First-principles data

RuMoBaAs<sub>2</sub> (space group I-4m2) by DFT-PBEsol -> ΔE<sub>f</sub> -0.53 eV per atom
Al<sub>4</sub>CuIr (space group C2/m) by MS0 -> ΔE<sub>f</sub> -0.43 eV per atom
AlCdAuS<sub>3</sub> (space group Cm) by r2SCAN+SOC -> ΔE<sub>f</sub> -0.74 eV per atom
Cu<sub>2</sub>EuSrAs<sub>2</sub> (space group P-3m1) by DFT-r2SCAN -> ΔE<sub>f</sub> -0.97 eV per atom
ordered In<sub>0.75</sub>Al<sub>0.25</sub>As<sub>0.5</sub>P<sub>0.5</sub> (space group Fmm2) by DFT (LDA) -> ΔE<sub>f</sub> -0.29 eV per atom
Pt<sub>2</sub>Nb<sub>3</sub>Mo<sub>3</sub> (space group R32) by DFT-PBEsol -> ΔE<sub>f</sub> -0.29 eV per atom
SnLi<sub>2</sub>Na<sub>2</sub>O<sub>4</sub> (space group C2/m) by RPA@r2SCAN -> ΔE<sub>f</sub> -1.98 eV per atom
SbOBr (space group P4/nmm) by r2SCAN+D3(BJ) -> ΔE<sub>f</sub> -1.23 eV per atom